DFT results

We ran DFT (PBEsol) on K$_{4}$Pt$_{2}$Se$_{3}$S [C2, no. 5] and found that its mean atomic volume is 25.7 Å³ per atom.
We ran DFT (PBEsol) on GeSiN$_{2}$O [Cc, no. 9] and found that its Hill shear modulus is 75.12 GPa, its isotropic Young's modulus in the Voigt–Reuss–Hill (VRH) scheme is 178.6 GPa, its ν$_{VRH}$ is 0.189, its isotropic aggregate V$_{P}$ is 7.245 km s⁻¹ and its transverse wave speed c$_{T}$ in a polycrystalline solid is 4.487 km s⁻¹.